{"formula": "Ag6AlBi", "sg": "Pmm2", "xc": "DFT-PBEsol", "density of states within about 0.2 eV of the Fermi energy [states/eV per atom]": 0.288}
{"formula": "CdSrPF", "sg": "P4/nmm, tetragonal", "xc": "B3LYP", "calculated VBM–CBM gap [eV]": 2.51}
{"formula": "RuW", "sg": "P4/mmm, tetragonal", "case": "on the lattice of NbRu", "xc": "DFT-PBEsol", "density of states within about 0.2 eV of the Fermi energy [states/eV per atom]": 1.447, "Fermi velocity averaged over the Fermi surface [10⁵ m/s]": 3.954, "single-crystal elastic constant C11 [GPa]": 192.5, "single-crystal elastic constant C12 [GPa]": 256.1, "single-crystal elastic constant C13 [GPa]": 279.4, "single-crystal elastic constant C33 [GPa]": 264.4}
{"formula": "Sc2Ti2O7", "sg": "C2/m", "case": "+0.75% uniaxial strain along [100]", "xc": "DFT-PBEsol", "a [Å]": 6.391, "lattice parameter b [Å]": 8.835, "cell parameter along the c axis [Å]": 5.154, "theoretical density [g/cm³]": 3.450, "mean NN distance [Å]": 1.872, "min. Sc–1NN distance [Å]": 2.046}
{"formula": "Li3SbNi2O6", "sg": "C2/c", "xc": "HSEsol", "remark": "doubtful: it includes the strain energy of another functional's geometry", "total energy with respect to the C2/m configuration with 67% unlike-atom pairs [meV/atom]": 107.4}
{"formula": "BeBrCl", "sg": "Pbam", "case": "-1% uniaxial strain along [001]", "xc": "r2SCAN+rVV10", "electron band mass [m0]": 0.56}
{"formula": "HfNi12Ga3", "sg": "P4/mmm", "case": "+2% biaxial strain in the (001) plane", "xc": "DFT-r2SCAN", "maximum site-projected spin moment [Bohr magnetons]": 0.366}
{"formula": "indium(I) oxide", "sg": "Pn-3m, cubic", "xc": "LAK", "density of states within about 0.2 eV of the Fermi energy [states/eV per atom]": 0.402}
{"formula": "MoSnLi2O6", "sg": "R-3, rhombohedral", "case": "-4.5% biaxial strain in the (0001) plane", "xc": "DFT (LDA)", "strain perpendicular to the (0001) plane [%]": 3.884}
{"formula": "SbNbTe4", "sg": "P-6m2", "case": "+2.4% uniaxial strain along [1-100]", "xc": "DFT-r2SCAN", "density of states within about 0.2 eV of the Fermi energy [states/eV per atom]": 0.823}
{"formula": "Ti4Si3Ge", "sg": "P2/m, monoclinic", "xc": "SevenNet-l3i5 (machine-learned potential)", "remark": "doubtful", "E_f [eV atom⁻¹]": -0.53}
{"formula": "Cu2AuAgLa4Se8", "sg": "P2, monoclinic", "case": "+3% uniaxial strain along [010]", "xc": "DFT-PBEsol", "calculated minimum direct band gap [eV]": 1.036}
{"formula": "SnSi4Ge5", "sg": "Imm2, orthorhombic", "xc": "DFT (LDA)", "remark": "doubtful: it includes the strain energy of another functional's geometry", "E_f [eV atom⁻¹]": 0.05}
{"formula": "CdCl2-type nickel(II) chloride", "case": "-2% biaxial strain in the (0001) plane", "xc": "LDA (VWN)", "net spin moment [μ_B/atom]": 0.67}
{"formula": "monoclinic ZrO2", "sg": "P21/c", "case": "+3% biaxial strain in the (001) plane", "xc": "DFT-PBE", "remark": "doubtful", "hole effective mass m_h* harmonically averaged over directions [m0]": 2.604}
{"formula": "boron nitride", "case": "nanosheet", "xc": "DFT-PBEsol", "calculated VBM–CBM gap [eV]": 4.65}